Q: What does PBEsol+D3(BJ) give for MgHg2Pb2S5 [Imm2]?
A: The energy of formation is -0.56 eV per atom.

Q: What does PET-OMat-S (machine-learned potential) give for Zr2RuZn [P4/mmm]?
A: The energy of formation is -0.44 eV per atom.

Q: What does r2SCAN give for In<sub>4</sub>N<sub>2</sub>PAs [Pmm2, no. 25]?
A: The energy of formation is -0.05 eV per atom.

Q: What does OFR2 give for AlB2-type ScZn<sub>2</sub> (remark: doubtful: it includes the strain energy of another functional's geometry)?
A: The energy of formation is -0.39 eV per atom.

Task: estimate the MACE-MPA-0 (machine-learned potential) result for ilmenite-type magnesium metastannate.
Answer: energy of formation -2.24 eV per atom

Task: estimate the LDA result for AgGaP<sub>2</sub>S<sub>6</sub> [C2, no. 5].
Answer: energy of formation -0.41 eV per atom

Q: What does vdW-DF2 give for MnCoNi<sub>4</sub> [Pmm2, no. 25]?
A: The energy of formation is -0.01 eV per atom.

Q: What does LDA give for MoAs2 [C2/m] (started as C2) (remark: doubtful: it includes the strain energy of another functional's geometry)?
A: The energy of formation is -0.31 eV per atom.

Task: estimate the HSE06 result for LuAgSeTe [R-3m, no. 166].
Answer: energy of formation -1.17 eV per atom

Q: What does r²SCAN+D3(BJ)-ATM give for Ag2ZnO4 [I41/a] (remark: doubtful: it includes the strain energy of another functional's geometry)?
A: The energy of formation is -0.46 eV per atom.

Q: What does SevenNet-l3i5 (machine-learned potential) give for Ta<sub>2</sub>NbC<sub>2</sub>N [Cm, no. 8]?
A: The energy of formation is -0.51 eV per atom.

Task: estimate the PBEsol result for HfAg3S4 [P-43m].
Answer: energy of formation -0.51 eV per atom